First-principles data

Crystal	System	Method	Isotropic ¹⁴N hyperfine coupling a [MHz]	Axial ¹⁴N hyperfine coupling b (A∥ = a + 2b) [MHz]	Quadrupole coupling eQVzz/h of ¹⁴N [MHz]	Net spin on the atom (in its Voronoi cell) [electrons]
w-AlN	Y–N defect pair (Y_Al–N_i), charge +2, spin 1/2, about C1 symmetry, nucleus: N with 4 Al at 1.86 to 1.89 Å, 2.69 Å from the atom with the most spin	PBEsol on HSE06 geometries	7.76	3.09	0.28	0.059